| Crystal | Space group | Case | Theory | Remark | Result |
|---|---|---|---|---|---|
| Pd3CoSi8 | Pm-3m, cubic | - | SevenNet-0 (machine-learned potential) | without LO-TO splitting | highest zone-center phonon 363 cm⁻¹ |
| ZrLi2F6 | P-31m, trigonal | - | DFT (PBEsol) | - | lowest optical phonon at the zone centre (negative if imaginary) 161.0 cm⁻¹; mean lattice thermal conductivity at 300 K 3.174 W/(m K); lattice thermal conductivity across the c axis at 300 K 2.880 W/(m K); lattice thermal conductivity along the c axis at 300 K 3.762 W/(m K); mean lattice thermal conductivity at 300 K with a single isotope of each element 3.184 W/(m K) |
| Al3Mo2 | Fdd2, orthorhombic | - | WC | - | density of states within about 0.2 eV of the Fermi level 0.685 states/eV per atom |
| AlSiCN | P3m1, trigonal | (0001)-plane biaxial strain: +1.2% | r2SCAN meta-GGA | without LO-TO splitting | highest zone-center phonon 783 cm⁻¹ |
| Sr2SSe | R-3m, rhombohedral | - | DFT (PBEsol) | - | energy relative to the P4/mmm structure -8.64 meV/atom |
| Zn2Mg2Na4Sb3As | Fmm2, orthorhombic | - | AM05 | doubtful: the cell and its end members may not have kept one structure | energy of mixing from Na2MgZnAs2 and Na2MgZnSb2 in the P-4m2 structure -1.910 meV/atom |
| Ca5Sr3N4Se | Cm, monoclinic | - | PET-OMat-S (machine-learned potential) | doubtful: the cell and its end members may not have kept one structure | energy of mixing from Ca8N4Se and Sr8N4Se in the F-43m structure -19.82 meV/atom |
| ScBiO3 | R3c, rhombohedral | at the lattice parameters of BiGaO3 | GW (G₀W₀@r²SCAN) | - | calculated smallest direct gap 4.041 eV |
| Al5As4Sb | I-4m2, tetragonal | uniaxial strain ∥ [001]: -0.5% | DD-RSH-CAM | - | calculated smallest direct gap 1.910 eV |
| Zr2TiS3Se3 | P3m1, trigonal | - | GW (G₀W₀@r²SCAN) | - | calculated band gap 1.05 eV |
| GeSi3C4 | P-4m2, tetragonal | - | mBEEF | - | volume 10.6 Å³ per atom |
| CuAuZr2 | I4/mmm, tetragonal | - | DFT (PBEsol) | - | lowest optical phonon at the zone centre (negative if imaginary) 101.4 cm⁻¹; resistivity from phonons at 300 K (in the basal plane) 25.06 μΩ cm; resistivity from phonons at 300 K (along c) 30.07 μΩ cm; electron-phonon coupling constant λ 0.985; electrons' mean free path at 300 K 2.808 nm |